DFT results

crystal & space group & functional & formation energy [eV atom⁻¹] \\
\hline
Y$_2$NiIrIn$_4$ & Amm2 & r2SCAN meta-GGA & -0.60 \\
Rb$_3$Pu$_3$SbSe$_8$ & R$\bar{3}$m & r2SCAN+rVV10 & -1.51 \\
BiInCl$_6$ & C2 & r2SCAN+rVV10 & -1.33 \\
Ni$_8$Pd$_6$Cu & P$\bar{1}$ & r2SCAN meta-GGA & 0.04 \\
La$_6$Co$_{13}$In & I4/mcm & r2SCAN meta-GGA & -0.09 \\
Ti$_3$Pd$_4$Si$_4$ & Immm & r2SCAN meta-GGA & -0.73 \\
YAgZn$_4$ & F$\bar{4}$3m & r2SCAN meta-GGA & -0.21 \\
CuTaO3F & P-1 & r2SCAN meta-GGA & -2.40 \\
orthorhombic perovskite yttrium cobaltite & - & r2SCAN+U & -2.59 \\
MgAu11 & Cmmm & r2SCAN meta-GGA & -0.14 \\
Ca$_4$AgZn$_3$ & R$\bar{3}$m & r2SCAN meta-GGA & -0.24 \\
Ag$_2$Se$_2$O$_7$ & P2$_1$/c & r2SCAN meta-GGA & -0.48 \\